{"compound": "Ni2ZrGa", "space_group": "R-3m", "method": "r2SCAN", "bulk modulus B_0 [GPa]": 151}
{"compound": "rhombohedral SrMnF6", "space_group": "R-3m", "method": "r2SCAN", "bulk modulus B_0 [GPa]": 68}